{"compound": "GaN(0001) with a 3:4 F:top-layer Ga ratio, after substitution of 2.9 N nm⁻² by 3 F apiece", "system": "removal of one surface atom as GaF3(g), surface area of 1.05 nm² per cell", "method": "RPBE//r²SCAN+rVV10", "remark": "not checked against measurements; a rebuilt layer, which a real surface needn't reach; an upper bound; the polar slab has an unscreened field", "lowest-energy removal cost among the sites examined, any ligands taken off the surface [eV]": 0.11}
{"compound": "F-covered Si(111) at 2.6 F atoms/nm², starting from the clean (2×2) reconstruction with adatoms and rest atoms", "system": "removal of one surface atom as SiF2(g), surface area of 1.53 nm² per cell", "method": "RPBE//r²SCAN+rVV10", "remark": "not checked against measurements; a rebuilt layer, which a real surface needn't reach; an upper bound", "lowest-energy removal cost among the sites examined, any ligands taken off the surface [eV]": 3.31}
{"compound": "4H polytype SiC(11-20), adsorbed Br coverage 3.7 nm⁻² on the initially clean surface", "system": "removal of one surface atom as SiBr(g), surface area of 1.07 nm² per cell", "method": "r²SCAN+rVV10", "remark": "not checked against measurements; an upper bound", "lowest-energy removal cost among the sites examined, any ligands taken off the surface [eV]": 5.53}
{"compound": "initially bare Cu(100), after adsorbing 1.0 S per nm²", "system": "removal of one surface atom as Cu(g), 1.01 nm² cell", "method": "rev-vdW-DF2//r²SCAN+rVV10", "remark": "not checked against measurements; an upper bound", "lowest-energy removal cost among the sites examined, any ligands taken off the surface [eV]": 4.31}
{"compound": "initially clean Cu2O(111) with 9.7 adsorbed HBr molecules per nm²", "system": "removal of one surface atom as CuBr(g), surface area of 1.24 nm² per cell", "method": "r²SCAN+rVV10", "remark": "not checked against measurements; a rebuilt layer, which a real surface needn't reach; an upper bound", "lowest-energy removal cost among the sites examined, any ligands taken off the surface [eV]": 2.85}
{"compound": "Br/W(110) with 14.2 Br atoms nm⁻² adsorbed on the originally clean surface", "system": "removal of one surface atom as WBr3(g), surface area of 0.85 nm² per cell", "method": "rev-vdW-DF2//r²SCAN+rVV10", "remark": "not checked against measurements; a rebuilt layer, which a real surface needn't reach; an upper bound", "lowest-energy removal cost among the sites examined, any ligands taken off the surface [eV]": 1.13}
{"compound": "initially clean ZrN(100) after O-for-N substitution at 7.2 nm⁻²", "system": "removal of one surface atom as NO(g), surface area of 0.84 nm² per cell", "method": "r²SCAN+rVV10", "remark": "not checked against measurements; an upper bound", "lowest-energy removal cost among the sites examined, any ligands taken off the surface [eV]": 9.59}
{"compound": "Br/Mo(211) with 8.3 Br atoms nm⁻² adsorbed on the originally clean surface", "system": "removal of one surface atom as Mo(g), surface area of 0.97 nm² per cell", "method": "r²SCAN+rVV10", "remark": "not checked against measurements; an upper bound", "lowest-energy removal cost among the sites examined, any ligands taken off the surface [eV]": 6.92}
{"compound": "AlN(0001) with 75% of the surface Al atoms terminated by NH2 and 25% by NH3, after adsorption of 8.0 HCl/nm²", "system": "removal of one surface atom as AlCl3(g), surface area of 1.00 nm² per cell", "method": "RPBE//r²SCAN+rVV10", "remark": "not checked against measurements; an upper bound; the polar slab has an unscreened field", "lowest-energy removal cost among the sites examined, any ligands taken off the surface [eV]": 4.12}
{"compound": "Cl/Rh(111) with 4.0 Cl atoms nm⁻² adsorbed on the originally clean surface", "system": "removal of one surface atom as RhCl3(g), surface area of 0.75 nm² per cell", "method": "r²SCAN+rVV10", "remark": "not checked against measurements; an upper bound; its electronic state is in doubt; r2SCAN+rVV10's magnetism here may be an artefact", "lowest-energy removal cost among the sites examined, any ligands taken off the surface [eV]": 8.44}
{"compound": "rearranged form of fluorinated α-Al2O3(1-102), with terminal F and bridging F, after replacing 3.3 O per nm² by 2 F each", "system": "removal of one surface atom as AlF3(g), surface area of 1.22 nm² per cell", "method": "RPBE//r²SCAN+rVV10", "remark": "not checked against measurements; a rebuilt layer, which a real surface needn't reach; an upper bound", "lowest-energy removal cost among the sites examined, any ligands taken off the surface [eV]": 2.12}
{"compound": "initially bare diamond(100), with symmetric dimers (2×1), after adsorbing 7.9 Cl per nm²", "system": "removal of one surface atom as CCl(g), 1.01 nm² cell", "method": "rev-vdW-DF2//r²SCAN+rVV10", "remark": "not checked against measurements; an upper bound; its electronic state is in doubt; r2SCAN+rVV10's magnetism here may be an artefact", "lowest-energy removal cost among the sites examined, any ligands taken off the surface [eV]": 8.20}
{"compound": "siloxane-bridged α-quartz SiO2(0001) with 7.0 HCl/nm² adsorbed on the bare surface", "system": "removal of one surface atom as H2O(g), surface area of 1.44 nm² per cell", "method": "rev-vdW-DF2//r²SCAN+rVV10", "remark": "not checked against measurements; a rebuilt layer, which a real surface needn't reach; an upper bound", "lowest-energy removal cost among the sites examined, any ligands taken off the surface [eV]": 0.81}
{"compound": "initially clean InP(110) with 8.2 adsorbed HF molecules per nm²", "system": "removal of one surface atom as PF3(g), surface area of 1.47 nm² per cell", "method": "rev-vdW-DF2//r²SCAN+rVV10", "remark": "not checked against measurements; a rebuilt layer, which a real surface needn't reach; an upper bound", "lowest-energy removal cost among the sites examined, any ligands taken off the surface [eV]": 2.11}
{"compound": "initially bare anatase TiO2(001), after replacing 7.0 O per nm² by 2 Cl each", "system": "removal of one surface atom as TiCl4(g), 1.28 nm² cell", "method": "RPBE//r²SCAN+rVV10", "remark": "not checked against measurements; a rebuilt layer, which a real surface needn't reach; an upper bound; the starting surface has a lower form", "lowest-energy removal cost among the sites examined, any ligands taken off the surface [eV]": 0.88}
{"compound": "initially bare tetragonal SrTiO3(001), SrO-ended, after replacing 7.4 O per nm² by 2 F each", "system": "removal of one surface atom as SrF2(g), 1.21 nm² cell", "method": "r²SCAN+rVV10", "remark": "not checked against measurements; a rebuilt layer, which a real surface needn't reach; an upper bound", "lowest-energy removal cost among the sites examined, any ligands taken off the surface [eV]": 4.62}